Calculated properties

V₄Ni₂C (Fd3̄m, #227) | r²SCAN | states at the Fermi level per eV per atom of its element (V 3d): 0.32 | states at the Fermi level per eV per atom of its element (Ni 3d): 0.16 | states at the Fermi level per eV per atom of its element (C 2p): 0.020
Y₃Cu₂Zn₉ (Immm, #71) | r²SCAN | states at the Fermi level per eV per atom of its element (Y 4d): 1.24 | states at the Fermi level per eV per atom of its element (Cu 3d): 0.092 | states at the Fermi level per eV per atom of its element (Zn 3d): 0.011
WPd₃Pt₄ (I4/mmm, #139) | r²SCAN | states at the Fermi level per eV per atom of its element (W 5d): 0.86 | states at the Fermi level per eV per atom of its element (Pd 4d): 0.59 | states at the Fermi level per eV per atom of its element (Pt 5d): 0.45
YPd2Ga (R-3m) | r²SCAN | states at the Fermi level per eV per atom of its element (Y 4d): 0.55 | states at the Fermi level per eV per atom of its element (Pd 4d): 0.20 | states at the Fermi level per eV per atom of its element (Ga 4s): 0.041 | states at the Fermi level per eV per atom of its element (Ga 4p): 0.68
Li3Cu4Ga2 (P-3m1) | r²SCAN | states at the Fermi level per eV per atom of its element (Cu 3d): 0.11 | states at the Fermi level per eV per atom of its element (Ga 4s): 0.071 | states at the Fermi level per eV per atom of its element (Ga 4p): 0.61
Sc₃P₂ (Pnma, #62) | r²SCAN | states at the Fermi level per eV per atom of its element (Sc 3d): 0.74 | states at the Fermi level per eV per atom of its element (P 3p): 0.052
Y₅PdAu₄ (P4/mmm, #123) | r²SCAN | states at the Fermi level per eV per atom of its element (Y 4d): 0.66 | states at the Fermi level per eV per atom of its element (Pd 4d): 0.19 | states at the Fermi level per eV per atom of its element (Au 5d): 0.082
La4Ir3 (R-3m) | r²SCAN | states at the Fermi level per eV per atom of its element (La 5d): 0.36 | states at the Fermi level per eV per atom of its element (La 4f): 0.048 | states at the Fermi level per eV per atom of its element (Ir 5d): 0.17
Ca2Cu3In (Fmmm) | r²SCAN | states at the Fermi level per eV per atom of its element (Ca 3d): 0.48 | states at the Fermi level per eV per atom of its element (Cu 3d): 0.099 | states at the Fermi level per eV per atom of its element (In 5s): 0.056 | states at the Fermi level per eV per atom of its element (In 5p): 1.19
MoNi₂Si₃ (Pmc2₁, #26) | r²SCAN | states at the Fermi level per eV per atom of its element (Mo 4d): 0.42 | states at the Fermi level per eV per atom of its element (Ni 3d): 0.20 | states at the Fermi level per eV per atom of its element (Si 3p): 0.10
PaPdP₂ (I4/mmm, #139) | r²SCAN | states at the Fermi level per eV per atom of its element (Pa 6d): 0.089 | states at the Fermi level per eV per atom of its element (Pa 5f): 0.63 | states at the Fermi level per eV per atom of its element (Pd 4d): 0.13 | states at the Fermi level per eV per atom of its element (P 3p): 0.14
Ba₂IrPdIn₄ (Amm2, #38) | r²SCAN | states at the Fermi level per eV per atom of its element (Ba 5d): 0.39 | states at the Fermi level per eV per atom of its element (Ir 5d): 0.56 | states at the Fermi level per eV per atom of its element (Pd 4d): 0.13 | states at the Fermi level per eV per atom of its element (In 5s): 0.060 | states at the Fermi level per eV per atom of its element (In 5p): 0.42
Mg₃Au₂Zn (P4/mmm, #123) | r²SCAN | states at the Fermi level per eV per atom of its element (Au 5d): 0.044 | states at the Fermi level per eV per atom of its element (Zn 3d): 0.004
CsCmO₃ (Pm3̄m, #221) | r²SCAN | states at the Fermi level per eV per atom of its element (Cm 6d): 0.025 | states at the Fermi level per eV per atom of its element (Cm 5f): 1.08 | states at the Fermi level per eV per atom of its element (O 2p): 0.84
6H-perovskite Ba₃SmIr₂O₉ | r²SCAN | states at the Fermi level per eV per atom of its element (Ba 5d): 0.045 | states at the Fermi level per eV per atom of its element (Sm 5d): 0.020 | states at the Fermi level per eV per atom of its element (Ir 5d): 1.03 | states at the Fermi level per eV per atom of its element (O 2p): 0.21
Y₂CuAg (Amm2, #38) | r²SCAN | states at the Fermi level per eV per atom of its element (Y 4d): 1.22 | states at the Fermi level per eV per atom of its element (Cu 3d): 0.071 | states at the Fermi level per eV per atom of its element (Ag 4d): 0.044